Computed values

* Ga3InN3Sb [P3m1, trigonal], -0.5% biaxial strain in the (0001) plane: GFN1-xTB (tight binding) average volume per atom 15.5 A^3/atom